DFT (r2SCAN) gives potassium hexahydroxoplumbate(IV) (R-3) a field gradient Vzz (O) of -10.7 ×10²¹ V/m², a field gradient's asymmetry (O) of 0.85, a quadrupole coupling size (O) of 6.62 MHz, a highest NQR line (O) of 1.80 MHz, a field gradient Vzz (H) of 3.56 ×10²¹ V/m² and a field gradient's asymmetry (H) of 0.05.